r2SCAN meta-GGA run on cubic Hf4Ir7Si6 [#229] finished: ρ_calc = 14.32 g/cm3, energy relative to competing phases = -13 meV per atom, energy of cohesion = 7.14 eV atom⁻¹, density of states at the Fermi level = 0.20 per eV per atom
r2SCAN meta-GGA run on orthorhombic Sc2CoP [#38] finished: ρ_calc = 4.46 g/cm3, energy relative to competing phases = 36 meV per atom, energy of cohesion = 4.99 eV atom⁻¹, density of states at the Fermi level = 0.44 per eV per atom
r2SCAN+rVV10 run on rhombohedral KNa4Cl5 [#166] finished: ρ_calc = 2.21 g/cm3, energy relative to competing phases = 11 meV per atom, energy of cohesion = 3.37 eV atom⁻¹
r2SCAN+rVV10 run on tetragonal In2GeSe [#122] finished: ρ_calc = 5.42 g/cm3, energy relative to competing phases = 15 meV per atom, energy of cohesion = 3.33 eV atom⁻¹
r2SCAN meta-GGA run on spinel MnCr2S4 [#227] finished: ρ_calc = 3.70 g/cm3, energy relative to competing phases = -26 meV per atom, energy of cohesion = 4.25 eV atom⁻¹
r2SCAN meta-GGA run on cubic MgZn3Se4 [#215] finished: ρ_calc = 4.72 g/cm3, energy relative to competing phases = 14 meV per atom, energy of cohesion = 3.02 eV atom⁻¹
r2SCAN meta-GGA run on double perovskite NaLa2RuO6 finished: ρ_calc = 6.22 g/cm3, energy relative to competing phases = -40 meV per atom, energy of cohesion = 5.87 eV atom⁻¹
r2SCAN meta-GGA run on Sc2TeS [R3m] finished: ρ_calc = 4.91 g/cm3, energy relative to competing phases = 41 meV per atom, energy of cohesion = 5.04 eV atom⁻¹, density of states at the Fermi level = 0.12 per eV per atom